DFT results

* YScInN3 in Imm2: SevenNet-0 (machine-learned potential) energy relative to the C2/m ordering with 57% unlike pairs -1.139 meV/atom
* Sc2GaAl3N6 in C2/m, C2/m order with 43% unlike pairs: HSE06 (remark: doubtful: it includes the strain energy of another functional's geometry) energy relative to the C2/m ordering with 57% unlike pairs -25.63 meV/atom